DFT results

With HSE06, we obtain for Pt2Tl3 [P-3m1] a formation energy from the elements of -0.16 eV per atom.